Si3N4 on GaN(1-100), model's 14 N atoms bonded to two Si and one Ga in the amorphous Si3N4 in a stack
functional: PBEsol on HSE06 geometries
remark: atoms' shifts narrowly missed their lab check; one small model of the interface; includes this model's interface dipole
mean initial-state ΔBE(N 1s) relative to the GaN interior average: -1.31 eV
lowest initial-state shift ΔEB of the N 1s level relative to its mean in the interior of the GaN: -1.79 eV
highest initial-state N 1s binding-energy shift ΔEB, measured from the mean peak position inside the GaN: -0.55 eV